Simulation summary

PBEsol gives cubic MnHg$_{3}$Se$_{4}$ (manganese mercury selenide) (space group P$\bar{4}$3m, #215) (spin polarization neglected) a lattice constant a of 5.997 Å, a density of 7.490 g/cm³ and a mean distance to the nearest neighbour of 2.419 Å. HSE06 predicts that Ca2Au5Al2 (space group P4/mmm) (+1% biaxial strain in the (100) plane) has a calculated band gap of 0.0 eV. rVV10 predicts that C6H4INO (space group P21) has a calculated band gap of 0.6 eV. PBEsol predicts that KHgSe (space group C2/m) has a hole mass (harmonic mean over directions) of 1.058 m_e, a shear modulus (Hill average) of 9.15 GPa, a Young's modulus (Hill average) of 24.56 GPa, a Poisson's ratio (Hill average) of 0.343 and a longitudinal speed of sound in a polycrystal of 2.557 km/s. r2SCAN gives Nb2Pd3Ag (space group P4mm) an energy of formation of -0.2 eV/atom. DD-PBE0 predicts that cubic Rb$_{3}$ScF$_{6}$ (rubidium hexafluoroscandate) (space group Fm$\bar{3}$m, #225) has a calculated band gap of 11.5 eV. LDA (VWN) gives fcc Fe (space group Fm-3m) (-1.5% uniaxial strain along [110], other dimensions held) a net moment of 2.4 μB/atom. When Fe (fcc, Fm-3m) is measured, the saturation moment per atom is 2.5 μB (film, metastable fcc, epitaxial, high-spin, lattice constant 3.65 A). HSE06+D3 predicts that triclinic C$_{9}$H$_{7}$P$_{3}$ (space group P$\bar{1}$, #2) (under biaxial strain of +2% in the (001) plane, other dimensions fixed) has a calculated smallest direct gap of 1.978 eV, an energy relative to the unstrained cell of -0.287 meV/atom and a mean in-plane stress, positive in tension of 0.211 GPa. HSE06 gives Mn2WNb (space group Pm-3m) a calculated band gap of 0.0 eV. PBEsol gives orthorhombic SnZrO$_{3}$ (tin zirconium oxide) (space group Amm2, #38) a calculated band gap of 1.9 eV. PBEsol gives Ba3HfTi2O9 (space group Amm2) (-2.25% biaxial strain in the (010) plane, other dimensions held) a calculated smallest direct gap of 2.633 eV. PBEsol gives SrNiMnGe2 (space group I-4m2) a volume of 18 Å³/atom. r2SCAN gives tetragonal Mn-Mo compound MnMo (space group P4/nmm, #129) (fixed MnCr cell) a density of states within about 0.2 eV of the Fermi level of 0.743 states/eV per atom, a mean Fermi velocity of 4.264 10⁵ m/s, a spin polarisation near the Fermi level of 23.08 % and a largest spin moment on one atom of 1.744 μB. HSE06 gives Ba2AgIn4Al3 (space group P-4m2) a calculated band gap of 0.0 eV. HSE06 predicts that tetragonal Mo-Mn-Al compound MoMn$_{2}$Al$_{5}$ (space group I4/mmm, #139) (-4.5% uniaxial deformation along [100]) has a net moment of 0.9 μB/atom. LDA gives tetragonal Mg$_{2}$La$_{2}$Sb$_{2}$O (space group I4/mmm, #139) a volume of 22 Å³/atom. PBEsol predicts that orthorhombic BaMgF$_{4}$ (barium magnesium fluoride) (space group Cmcm, #63) (remark: doubtful: two programs disagree under PBEsol) has a hole mass (harmonic mean over directions) of 4.411 m_e. PBEsol gives trigonal TlMgSbBr$_{6}$ (space group P312, #149) (at p = 1 GPa) a volume of 32 Å³/atom. r²SCAN+D3(BJ) predicts that trigonal InAlPAs (space group P3m1, #156) (-3% uniaxial deformation along [1$\bar{1}$00]) has a mean electron mass of 0.38 m_e. HSE12 gives monoclinic Pb$_{2}$SrCaSe$_{4}$ (lead strontium calcium selenide) (space group P2/m, #10) a calculated band gap of 2.3 eV. LDA gives orthorhombic IrF$_{4}$ (iridium tetrafluoride) (space group Fdd2, #43) (at p = 5 GPa) (remark: doubtful: the smearing may have much effect on the result) a net moment of 0.2 μB/atom. PBEsol predicts that rhombohedral Na$_{4}$Co$_{3}$IrTe$_{8}$ (sodium cobalt iridium telluride) (space group R$\bar{3}$m, #166) has a volume of 28 Å³/atom. SevenNet-0 (machine-learned potential) predicts that orthorhombic Ba$_{4}$NiSbO$_{8}$ (space group Cmmm, #65) has a bulk modulus of 70 GPa. PBEsol predicts that rhombohedral Y$_{5}$Ti$_{3}$N$_{8}$ (yttrium titanium nitride) (space group R$\bar{3}$m, #166) (-1.6% uniaxial deformation along [1$\bar{1}$00]) has a density of states within about 0.4 eV of the Fermi level of 0.262 states/eV per atom, an energy relative to the unstrained cell of 3.401 meV/atom and a uniaxial stress, positive in tension of -5.644 GPa. SCAN predicts that hexagonal CrP$_{2}$ (chromium diphosphide) (space group P$\bar{6}$m2, #187) has an energy of formation of -0.3 eV/atom. PBEsol gives monoclinic Sc$_{6}$SnGeO$_{4}$ (space group C2/m, #12) an energy of formation of -2.2 eV/atom. PET-OMAD-S (machine-learned potential) gives tetragonal RbMgCuTe$_{2}$ (rubidium magnesium copper telluride) (space group I$\bar{4}$m2, #119) a volume of 29 Å³/atom. PET-MAD-S 1.6 (machine-learned potential) predicts that monoclinic Nb-Ta-W compound NbTa$_{2}$W$_{8}$ (space group C2/m, #12) has a lowest optical phonon at the zone centre (negative if imaginary) of 99.45 cm⁻¹. PBEsol gives tetragonal Sr$_{4}$PbS$_{5}$ (strontium lead sulfide) (space group I4/m, #87) an energy of formation of -1.9 eV/atom. r2SCAN gives monoclinic Al$_{6}$Sb$_{5}$As (space group Cm, #8) a mean distance from the Sb site to its 4 nearest neighbours of 2.670 Å. AM05 gives orthorhombic Rh-Ag-Cu-Al compound Rh$_{3}$AgCu$_{2}$Al$_{2}$ (space group Pmmm, #47) (remark: doubtful: it includes the strain energy of another functional's geometry) an energy of formation of -0.4 eV/atom. PET-OMat-S (machine-learned potential) gives tetragonal Fe-Rh-Ag-Ga compound FeRh$_{4}$AgGa$_{2}$ (space group P4/mmm, #123) a volume of 14 Å³/atom.